Relaxed structures from a DFT study of these cases, among others:
- the reaction Co* + F* + HCl(g) → CoCl* + HF(g) at a top Co atom (originally bonded to 5 F) on CoF2(110)
- the reaction CoCl* + F* → Co vacancy + CoFCl(g) at a top Co atom (originally bonded to 5 F) on CoF2(110)
- the reaction Co* + 2 F* → Co vacancy + CoF2(g) at a top Co atom (originally bonded to 5 F) on CoF2(110)
- the reaction Co* + 2 F* + HCl(g) → Co vacancy + CoFCl(g) + HF(g) at a top Co atom (originally bonded to 5 F) on CoF2(110)
- the vacancy left by removing a top Co atom (originally bonded to 5 F) and 2 F on CoF2(110)
- the etch reaction CoF2(s) + HCl(g) → CoFCl(g) + HF(g) of bulk CoF2 (P42/mnm)
- the reaction Co* + F* + SiCl4(g) → CoCl* + SiFCl3(g) at a top Co atom (originally bonded to 5 F) on CoF2(110)
- the reaction Co* + 2 F* + SiCl4(g) → Co vacancy + CoFCl(g) + SiFCl3(g) at a top Co atom (originally bonded to 5 F) on CoF2(110)

They can include metastable forms and reference structures, such as a clean host or a free molecule. Learned potentials proposed many of the starting structures, and made any amorphous part.

A slab (35 Co and 70 F atoms, net moment 3 μB), relaxed in r2SCAN+rVV10 with the first 30 atoms held:
105
Lattice="11.5765 0 0 -4.1447 10.8092 0 0 0 27.5" pbc="T T F"
F 0.19 0.276 6.003
F 9.145 2.075 6.001
F 6.523 3.876 6
F 3.904 5.678 6.001
F 1.286 7.481 6.003
F -1.335 9.284 6.003
F 6.504 1.039 6.898
F 3.883 2.842 6.898
F 1.262 4.644 6.903
F -1.357 6.446 6.908
F 7.601 8.246 6.908
F 4.981 10.047 6.903
Co 10.297 0.946 7.121
Co 7.676 2.747 7.12
Co 5.057 4.548 7.12
Co 2.437 6.349 7.122
Co -0.183 8.152 7.122
Co -2.804 9.954 7.122
Co 4.515 0.954 7.244
Co 1.894 2.757 7.248
Co 2.992 9.961 7.248
F 2.507 0.842 7.344
F -0.114 2.643 7.347
F 8.842 4.444 7.35
Co -0.726 4.559 7.258
F 6.224 6.244 7.349
Co 8.232 6.361 7.263
F 3.605 8.045 7.347
Co 5.613 8.161 7.257
F 0.984 9.848 7.343
F 8.842 1.624 8.471
F 6.208 3.451 8.485
F 3.628 5.257 8.523
F 0.992 7.045 8.478
F -1.648 8.836 8.476
F 7.322 10.641 8.479
F 4.536 1.009 9.212
F 1.946 2.808 9.212
F -0.702 4.625 9.221
F 5.641 8.184 9.24
F 3.026 9.985 9.214
F 8.245 6.394 9.253
F 2.045 0.152 10.345
F -0.568 1.943 10.324
F 8.396 3.749 10.274
F 0.477 9.172 10.312
Co 8.953 1.788 10.449
F 5.749 5.549 10.448
Co 1.075 7.203 10.449
F 3.131 7.37 10.372
Co 3.169 1.795 10.493
Co 0.545 3.589 10.457
Co 6.346 3.565 10.469
Co 3.703 5.392 10.537
Co 6.865 7.185 10.541
Co -1.554 8.977 10.452
Co 4.264 8.997 10.514
Co 1.616 10.792 10.458
Co 7.433 10.793 10.452
F 6.905 1.597 10.562
F 1.651 5.24 10.632
Co 9.483 5.389 10.557
F -0.963 7.02 10.588
F 7.986 8.828 10.616
F 5.393 10.631 10.591
F 4.303 3.419 10.654
F -0.806 4.339 11.741
F 2.811 9.786 11.736
F 4.406 0.796 11.789
F 1.805 2.613 11.759
F 5.547 8.087 11.843
F 8.066 6.173 11.857
F 9.036 1.885 12.425
F 6.739 3.657 12.405
F 1.174 7.448 12.421
F -1.541 9.047 12.444
F 0.132 0.11 12.453
F 3.703 5.623 12.513
Co 7.346 5.25 13.5
F 4.743 10.177 13.459
Co 10.269 0.837 13.69
Co 1.927 2.733 13.721
Co -0.639 4.507 13.714
F -1.163 6.346 13.676
Co 2.426 6.423 13.672
Co 2.781 9.85 13.691
Co 4.42 0.955 13.758
Co 5.63 8.405 13.818
Co -2.782 9.817 13.809
F 2.364 0.739 13.944
F 6.442 1.003 13.897
F -0.061 2.505 13.938
F 9.036 4.175 13.898
F 1.373 4.66 13.891
Co -0.253 8.042 13.87
Co 7.743 2.564 13.976
F 0.807 9.823 13.983
F 3.823 2.757 14.057
F 3.619 8.062 14.092
F 6.587 6.848 14.275
F 6.964 9.744 14.56
F 6.748 3.967 14.89
F 1.206 7.206 14.943
F 9.05 1.536 15.021
F -1.666 8.86 15.01
